DFT results

crystal	space group	system	theory	remark	result
hexagonal boron nitride	-	nearest-neighbor $\mathrm{N_{B}}$–$\mathrm{O_{N}}$ pair, at the measured lattice, charge 0, spin 1/2, about Cs symmetry, nucleus: B with 3 N at 1.43 to 1.44 Å, 2.43 Å from the atom with the most spin, mean of 2 alike	PBEsol on HSE06 geometries	-	¹¹B isotropic HFCC 12.6 MHz; dipolar hyperfine coupling T of ¹¹B (A∥ = a$_{iso}$ + 2T) 2.73 MHz; nuclear quadrupole coupling constant of ¹¹B 3.34 MHz; atomic spin population (Voronoi partitioning) 0.022 electrons
C	Fd-3m	B on C's site next to Ge on C's site, charge 0, spin 1/2, about C3v symmetry, nucleus: B with 3 C at 1.54 Å and 1 Ge at 1.86 Å, part of the defect and with the most spin	r2SCAN on HSE06 geometries	in a test radical the isotropic part was over 25% off the all-electron value	¹¹B isotropic HFCC 52.1 MHz; dipolar hyperfine coupling T of ¹¹B (A∥ = a$_{iso}$ + 2T) 24.8 MHz
4H-SiC	P63mc	B on Si's site next to C on Si's site, 4H polytype, charge 0, spin 1/2, on the quasi-cubic site of Si and the quasi-cubic site of Si, about C1 symmetry, nucleus: B with 3 C at 1.64 Å, part of the defect, 2.64 Å from the atom with the most spin	r2SCAN on HSE06 geometries	in a test radical the isotropic part was over 25% off the all-electron value	¹¹B isotropic HFCC 1.68 MHz; dipolar hyperfine coupling T of ¹¹B (A∥ = a$_{iso}$ + 2T) 1.19 MHz